Computed values

With optB88-vdW//rev-vdW-DF2, we obtain for the reaction SiH2Cl2* → SiHCl2* + H* on Si-terminated PtSi(011) (axes b < a < c) precovered with 4.4 PF3 per nm² (surface cell area 1.58 nm²) (remark: the same calculation in rev-vdW-DF2 missed its lab check on clean surfaces' barriers; the layer has a lower arrangement that the search missed; the barrier may be too high, as the path starts above the reactants' lowest state; the layer rearranges into a higher form than its reference, and a lower one may exist; the search may have missed a lower arrangement of the layer) an activation barrier from the adsorbed reactant of 0.91 eV, an energy of the transition state relative to the gas-phase reactant of 0.54 eV and an energy of the transition state less that on the clean surface, both relative to the gas of 0.61 eV.

With r2SCAN+rVV10, we obtain for a loss peak (mostly the O-H stretch of OH bonded to two Al; the higher in wavenumber of 2 such) in the infrared difference spectrum (after less before, reacting groups only, field normal to the surface, 20 cm-1 line width) of the step O-H* + (O)2HfCl2* → (O)3HfCl* + HCl (earlier: HfCl4 binds at O-H and loses Cl as HCl, then the grafted group loses Cl as HCl to another O-H) on (0001)-oriented α-Al2O3 with a hydroxylated surface (15.3 bridging OH sites/nm²) (cell area 1.4 nm²) (remark: not checked against measurements; the product may have lower forms) an infrared intensity lost (per cell, as that of one line of the same height) of 9.4 km/mol.

Calculations on an ordered monolayer of the carboxylic acid C3H6O2 (R-COOH → RCOO* + H*, R = ethyl, H* on a surface anion) on clean GaN(10-10) (Γ = 3.04 molecules nm⁻², 1/cell) with rev-vdW-DF2 (remark: not checked against measurements) yield a reaction energy per molecule (from the uncoated surface and the gas, negative if favourable) of -3.53 eV and a reaction energy per area (from the uncoated surface and the gas, negative if favourable) of -10.7 eV/nm².

With harmonic transition-state theory on optB88-vdW//rev-vdW-DF2, we obtain for the reaction HCOOH* → HCO* + OH* on Rh(211) precovered with 1.7 (EtCp) per nm² (1.78 nm² cell) (remark: the same calculation in rev-vdW-DF2 missed its lab check on clean surfaces' barriers; any barrier to entering the layer is left out) a log10 of the reaction probability per collision from the gas (300 °C, if the layer doesn't block it) of -0.3.

With r2SCAN meta-GGA, we obtain for a pair made of vanadium on the Si site and interstitial C in 4H-silicon carbide in No. 186 (4H polytype, charge 0, Cs symmetry, local vibrational mode: the highest of 3, mainly a stretch of C-C) an isotope shift of the harmonic wavenumber (¹³C in place of ¹²C at the defect's C) of -34.0 cm-1 and an isotope shift of the harmonic wavenumber (¹³C in place of ¹²C at a C 1.35 Å from the defect's C) of -23.0 cm-1.

With HSE06 on r2SCAN+rVV10 geometries, we obtain for beryllium and hafnium co-doped GaN, rocksalt phase, at 25% and 25% of the cation sites, respectively (fully relaxed, single Ga24Be12Hf12N48 SQS) (remark: the same calculation in r2SCAN+rVV10 missed its lab check) an energy relative to the wurtzite phase of 426.4 meV per formula unit.

Calculations on an O vacancy with 2 N in place of 2 O beside it near the interface of amorphous Al2O3 on amorphous InGaZnO4 (d_int = 0.6 Å (in a-Al2O3, from interface #1)) with HISS (remark: one site in one model; a lower structure may be missing; involves a charge at which two N have bonded as N2 or its anion; includes a wider rearrangement of the stack; an unsure charge correction; not checked against measurements) yield a passivation reaction energy (negative if exothermic) exchanging atoms with N2 molecules and O2 molecules (Fermi level at mid-gap of amorphous InGaZnO4) of 4.11 eV.

With r2SCAN+rVV10, we obtain for CH4 adsorbed on hydroxylated tetragonal SrTiO3(001), SrO-terminated, with 3.3 OH bridging two Sr and 3.3 lattice OH per nm² (undissociated, 0.83 molecules/nm²) (remark: the real surface's reconstruction is left out; the surface is metastable, as it has a lower form) a deformation energy of the surface of 0.01 eV, a deformation energy of the adsorbate of 0.00 eV, an interaction energy of the deformed adsorbate and surface of -0.26 eV, a nonlocal dispersion term of the adsorption energy of -0.13 eV, a zero-point energy change on adsorption of 0.04 eV and a highest harmonic wavenumber of the adsorbate of 3126 cm-1.